Calculated properties

r2SCAN meta-GGA run on a-InGaZnO (In:Ga:Zn = 2:1:2), O atom (bonded to 2 Ga and 2 Zn; 3.65 Å from the defect) at interstitial H (charge +1; as a hydroxyl; nearest metals Ga at 2.3 Å, Zn at 2.5 Å, In at 2.5 Å, Ga at 2.6 Å and Zn at 2.9 Å) (remark: such values missed their lab check; a learned potential made the glass) finished: quadrupole coupling C_Q of ¹⁷O = 3.88 MHz, field-gradient asymmetry η = 0.68
HSE06 on r2SCAN geometries run on a-InGaZnO (In:Ga:Zn = 1:3:2), O atom (bonded to 1 In, 2 Ga and 1 Zn; 3.14 Å from the defect) at an O vacancy (charge 0; the missing O was bonded to 1 In, 1 Ga and 1 Zn; nearest metals Zn at 1.5 Å, Ga at 1.6 Å, In at 2.5 Å, Ga at 3.1 Å and Ga at 3.1 Å) (remark: such values missed their lab check; a learned potential made the glass) finished: quadrupole coupling C_Q of ¹⁷O = -2.95 MHz
LAK on r2SCAN geometries run on a-InGaZnO (In:Ga:Zn = 3:2:1), O atom (bonded to 1 In, 1 Ga and 1 Zn; 2.74 Å from the defect) at an O vacancy (charge 0; the missing O was bonded to 2 In and 1 Zn; nearest metals In at 1.6 Å, In at 2.3 Å, Ga at 2.8 Å, Zn at 2.9 Å and Ga at 3.4 Å) (remark: such values missed their lab check; a learned potential made the glass) finished: quadrupole coupling C_Q of ¹⁷O = 3.90 MHz
HSE06 on r2SCAN geometries run on amorphous In-Ga mixed oxide with a molar In-to-Ga ratio of 2:1, O atom (bonded to 1 In and 2 Ga; 3.28 Å from the defect) at an O vacancy holding two H (charge +2; as one H on metal and a hydroxyl; the missing O was bonded to 3 In and 1 Ga; nearest metals In at 2.1 Å, Ga at 2.1 Å, In at 2.4 Å, In at 2.6 Å and In at 3.3 Å) (remark: such values missed their lab check; a learned potential made the glass) finished: quadrupole coupling C_Q of ¹⁷O = 6.42 MHz
HSE06 on r2SCAN geometries run on low-density amorphous structure of InGaZnO₄ at 4.75 grams per cubic centimetre, O atom (bonded to 2 In, 1 Ga and 1 Zn; 3.03 Å from the defect) at an O vacancy holding one H (charge -1; as H on metal; the missing O was bonded to 2 In and 1 Ga; nearest metals Ga at 1.9 Å, In at 2.0 Å, In at 2.2 Å, Zn at 3.3 Å and Zn at 3.4 Å) (remark: such values missed their lab check; a learned potential made the glass; the structure isn't a minimum in HSE06; metals trap two of the electrons, and in HSE06 such forms are almost never as stable as charge +1) finished: quadrupole coupling C_Q of ¹⁷O = -2.05 MHz
r2SCAN meta-GGA run on a-InGaZnO (In:Ga:Zn = 4:1:1), O atom (bonded to 3 In and 1 Ga at 2.09 to 2.30 Å), sample 1, generated by quenching, no defect introduced (remark: such values missed their lab check; a learned potential made the glass; the sign means little, as η is near 1) finished: quadrupole coupling C_Q of ¹⁷O = 3.49 MHz, field-gradient asymmetry η = 0.96
r2SCAN meta-GGA run on amorphous In-Ga-Zn oxide (In:Ga:Zn = 4:2:3), O atom (bonded to 2 In and 2 Zn; 3.24 Å from the defect) at an O vacancy (charge +2; the missing O was bonded to 2 In and 2 Zn; nearest metals In at 2.2 Å, Zn at 2.3 Å, Zn at 2.4 Å, In at 2.5 Å and In at 3.4 Å) (remark: such values missed their lab check; a learned potential made the glass; the sign means little, as η is near 1) finished: quadrupole coupling C_Q of ¹⁷O = -1.53 MHz, field-gradient asymmetry η = 0.96
LAK on r2SCAN geometries run on amorphous In₂O₃ (a-In₂O₃), O atom (bonded to 3 In; 3.89 Å from the defect) at interstitial H (charge -1; as a hydroxyl; nearest metals In at 2.6 Å, In at 2.7 Å, In at 2.7 Å, In at 2.8 Å and In at 2.9 Å) (remark: such values missed their lab check; a learned potential made the glass; it may ionize in a larger cell; metals trap two of the electrons, and in HSE06 such forms are almost never as stable as charge +1) finished: quadrupole coupling C_Q of ¹⁷O = 5.14 MHz
r2SCAN with semicore states run on a-InGaZnO (In:Ga:Zn = 2:1:1), O atom (bonded to 3 In at 2.08 to 2.12 Å), sample 5, generated by quenching, no defect introduced (remark: such values missed their lab check; a learned potential made the glass) finished: quadrupole coupling C_Q of ¹⁷O = 5.49 MHz
r2SCAN meta-GGA run on a-InGaZnO (In:Ga:Zn = 5:1:6), O atom (bonded to 2 In and 1 Zn; to 2 In and 2 Zn without the defect; 3.36 Å from the defect) at an O vacancy (charge 0; the missing O was bonded to 1 In and 3 Zn; nearest metals In at 1.5 Å, Zn at 1.5 Å, Zn at 2.4 Å, Zn at 2.9 Å and In at 3.5 Å) (remark: such values missed their lab check; a learned potential made the glass; it may ionize in a larger cell) finished: quadrupole coupling C_Q of ¹⁷O = 2.80 MHz, field-gradient asymmetry η = 0.07
LAK on r2SCAN geometries run on amorphous In-Ga-Zn oxide (In:Ga:Zn = 5:1:3), O atom (bonded to 2 In and 2 Zn; 2.96 Å from the defect) at an O vacancy (charge 0; the missing O was bonded to 1 Ga and 2 Zn; nearest metals Ga at 1.6 Å, Zn at 1.7 Å, Zn at 1.7 Å, Zn at 3.0 Å and Zn at 3.2 Å) (remark: such values missed their lab check; a learned potential made the glass) finished: quadrupole coupling C_Q of ¹⁷O = 1.59 MHz
HSE06 on r2SCAN geometries run on a-InGaZnO (In:Ga:Zn = 2:2:1), O atom (bonded to 1 In and 2 Ga at 1.92 to 2.14 Å), sample 6, generated by quenching, no defect introduced (remark: such values missed their lab check; a learned potential made the glass) finished: quadrupole coupling C_Q of ¹⁷O = 5.92 MHz
r2SCAN with semicore states run on amorphous In-Ga-Zn oxide (In:Ga:Zn = 2:1:3), O atom (bonded to 1 In and 2 Ga at 1.80 to 2.19 Å), defect-free, quenched sample 1 (remark: such values missed their lab check; a learned potential made the glass; the sign means little, as η is near 1) finished: quadrupole coupling C_Q of ¹⁷O = 4.33 MHz
r2SCAN meta-GGA run on amorphous In-Ga mixed oxide with a molar In-to-Ga ratio of 1:5, O atom (bonded to 3 Ga; 2.46 Å from the defect) at an O vacancy (charge +2; the missing O was bonded to 3 Ga; nearest metals Ga at 1.7 Å, Ga at 2.1 Å, Ga at 2.2 Å, Ga at 2.4 Å and Ga at 3.2 Å) (remark: such values missed their lab check; a learned potential made the glass) finished: quadrupole coupling C_Q of ¹⁷O = 3.87 MHz, field-gradient asymmetry η = 0.78
HSE06 on r2SCAN geometries run on a-InGaZnO (In:Ga:Zn = 3:1:2), O atom (bonded to 2 Ga and 1 Zn; 3.40 Å from the defect) at interstitial H (charge -1; as H on metal; nearest metals Zn at 1.8 Å, In at 1.9 Å, In at 2.8 Å, Zn at 3.1 Å and Ga at 3.3 Å) (remark: such values missed their lab check; a learned potential made the glass; usually not the lowest form at this charge) finished: quadrupole coupling C_Q of ¹⁷O = 5.44 MHz
LAK on r2SCAN geometries run on a-InGaZnO (In:Ga:Zn = 3:1:1), O atom (bonded to 1 In and 2 Zn; 3.91 Å from the defect) at interstitial H (charge -1; as H on metal; nearest metals In at 1.8 Å, Ga at 1.9 Å, In at 2.8 Å, In at 3.0 Å and In at 3.2 Å) (remark: such values missed their lab check; a learned potential made the glass; usually not the lowest form at this charge) finished: quadrupole coupling C_Q of ¹⁷O = 3.24 MHz
LAK on r2SCAN geometries run on amorphous In-Zn mixed oxide with a molar In-to-Zn ratio of 2:1, O atom (bonded to 3 In and 1 Zn at 2.05 to 2.25 Å), sample 2, generated by quenching, no defect introduced (remark: such values missed their lab check; a learned potential made the glass) finished: quadrupole coupling C_Q of ¹⁷O = -1.40 MHz
LAK on r2SCAN geometries run on a-InGaZnO (In:Ga:Zn = 1:2:1), O atom (bonded to 2 In, 1 Ga and 1 Zn at 1.81 to 2.34 Å), sample 2, generated by quenching, no defect introduced (remark: such values missed their lab check; a learned potential made the glass) finished: quadrupole coupling C_Q of ¹⁷O = -2.95 MHz
r2SCAN meta-GGA run on a-InGaZnO (In:Ga:Zn = 1:1:2), O atom (bonded to 2 In, 1 Ga and 1 Zn; 3.20 Å from the defect) at an O vacancy (charge +2; the missing O was bonded to 2 In and 2 Zn; nearest metals Zn at 2.1 Å, In at 2.1 Å, In at 2.5 Å, Zn at 2.7 Å and Zn at 3.3 Å) (remark: such values missed their lab check; a learned potential made the glass) finished: quadrupole coupling C_Q of ¹⁷O = 3.97 MHz, field-gradient asymmetry η = 0.28
LAK on r2SCAN geometries run on amorphous In-Zn mixed oxide with a molar In-to-Zn ratio of 1:1, O atom (bonded to 3 In and 1 Zn; 3.30 Å from the defect) at an O vacancy (charge 0; the missing O was bonded to 2 In and 1 Zn; nearest metals Zn at 1.7 Å, In at 1.7 Å, In at 2.1 Å, In at 3.2 Å and In at 3.4 Å) (remark: such values missed their lab check; a learned potential made the glass) finished: quadrupole coupling C_Q of ¹⁷O = 1.46 MHz
HSE06 on r2SCAN geometries run on amorphous Ga₂O₃ (a-Ga₂O₃), O atom (bonded to 3 Ga; 3.48 Å from the defect) at interstitial H (charge +1; as a hydroxyl; nearest metals Ga at 2.5 Å, Ga at 2.6 Å, Ga at 2.9 Å, Ga at 3.0 Å and Ga at 3.3 Å) (remark: such values missed their lab check; a learned potential made the glass) finished: quadrupole coupling C_Q of ¹⁷O = 6.64 MHz